First-principles data

Crystal; Symmetry; Theory; Arithmetic mean of the Voigt and Reuss shear moduli [GPa]; E_VRH [GPa]; Single-crystal elastic constant C11 [GPa]; Single-crystal elastic constant C12 [GPa]; Single-crystal elastic constant C13 [GPa]; Single-crystal elastic constant C33 [GPa]
strontium zinc oxide; P3₁21, No. 152; MACE-MPA-0 (machine-learned potential); 29.28; 79.05; 132.2; 79.49; 63.46; 118.3